r²SCAN on HSE06 geometries predicts that the Cl–N complex (Cl_O–N_O) in m-zirconia (charge -1, spin 1/2, on the O site with 4 Zr at a mean 2.21 Å and the O site with 3 Zr at a mean 2.09 Å, about C1 symmetry, nucleus: Cl with 3 Zr at 2.42 to 2.63 Å, 2 O at 2.63 to 2.69 Å and 1 N at 2.70 Å, part of the defect, 2.42 Å from the atom with the most spin) (remark: the isotropic part lacks core polarization; in a test radical the isotropic part was over 25% off the all-electron value) has a ³⁵Cl isotropic HFCC of -2.10 MHz and an anisotropic ³⁵Cl hyperfine parameter b (A∥ = a + 2b) of -0.25 MHz.